PbCuPtMg [#216]; PET-OMAD-S (machine-learned potential); E_f -0.1 eV atom⁻¹
PtBaCs2O4 [#119]; PBEsol; E_f -1.4 eV atom⁻¹
AlBiPAs [#115]; PET-MAD-S 1.6 (machine-learned potential); E_f -0.1 eV atom⁻¹
Ti2TaS5Se [#156]; PBEsol (remark: doubtful: it includes the strain energy of another functional's geometry); E_f -1.2 eV atom⁻¹
AlZr3C [#221]; SCAN+rVV10; E_f -0.6 eV atom⁻¹
V2HfSrO8 [#12]; vdW-DF2; E_f -3.3 eV atom⁻¹
AlGaIn2Te4 [#5]; r2SCAN; E_f -0.4 eV atom⁻¹
LaO [I-43m]; HSE06 (remark: doubtful: it includes the strain energy of another functional's geometry); E_f -2.9 eV atom⁻¹
Sc5Te [#123]; PET-OMat-S (machine-learned potential); E_f -0.3 eV atom⁻¹
Mg4Ra2Se5S [#5]; PET-MAD-S 1.6 (machine-learned potential); E_f -1.8 eV atom⁻¹
PbLi2GeS4 [#121]; LDA; E_f -0.9 eV atom⁻¹
silver aluminum oxide [#194]; SCAN (remark: doubtful: it includes the strain energy of another functional's geometry); E_f -2.3 eV atom⁻¹